Calculations on rhombohedral SrLa12Sn2TcO24 in #146 with DFT-r2SCAN yield an E_form of -3.24 eV per atom.
Calculations on the (105) surface of SmTc2Ge2 in I4/mmm with DFT-r2SCAN yield a work function of 3.75 eV.
Calculations on Ta2AlC MAX phase in P63/mmc with DFT-r2SCAN yield a mean atomic volume of 14.2 A^3/atom.
Calculations on Ca2SnTe3 in I4/mmm with DFT-r2SCAN yield an E_form of -1.36 eV per atom.
With RPA, on RPBE's structures, we obtain for the (0001) facet of trigonal Zr7C3Te6 in #162 (sites: 2) an adsorption energy of CO in the random phase approximation of -1.20 eV.
With DFT-r2SCAN, we obtain for monoclinic Ag11AuV12F72 in #10 a theoretical energy gap of 0.87 eV.
Calculations on orthorhombic Y2Ge3Cl in #63 with r²SCAN+rVV10 yield a shear modulus of 53 GPa and an elastic modulus of 130 GPa.
With the study of adsorption in HSE06+D4 (starting from r²SCAN+rVV10's structures), we obtain for the (100) facet of orthorhombic Sr4SiTeSe in #24 (slab: large) (remark: at this coverage) a HSE06+D4 adsorption energy of hydrogen of -0.20 eV.
With RPA, on RPBE's structures, we obtain for the (001) facet of tetragonal CuNiTe in #129 (sites: 1) a hydrogen adsorption energy in the random phase approximation of 0.58 eV.
Calculations on orthorhombic Mg3NiO4 in #63 with r²SCAN+U yield a mean atomic volume of 11.0 A^3/atom.
With r²SCAN+U+rVV10, we obtain for CaNi4O8 in P63/mmc a bulk modulus K of 110 GPa.
Calculations on tetragonal CaSbS2F in #129 with vdW-DF3-opt2 yield a net spin moment of 0.00 Bohr magnetons per atom.